Simulation summary

Q: What does HISS give for V_O with added S near the a-SiO$_2$/a-InGaZnO$_4$ interface (model 2) (in the amorphous InGaZnO$_4$, 1.3 Å away from interface 2) (remark: one site in one model; includes a wider rearrangement of the stack; an unsure charge correction; its depth differs with its charge; the same calculation in HSE06 missed its lab check)?
A: The (+4/+2) charge transition level above the a-InGaZnO$_4$ VBM is 2.40 eV.

Q: What does HISS give for oxygen-vacancy–nitrogen complex near the interface of an amorphous Al$_2$O$_3$ film on amorphous InGaZnO$_4$ (in the amorphous Al$_2$O$_3$, 0.4 Å away from interface 2) (remark: one site in one model; a metastable level in HSE06; the same calculation in HSE06 missed its lab check)?
A: The (0/-1) charge transition level above the a-InGaZnO$_4$ VBM is 2.33 eV.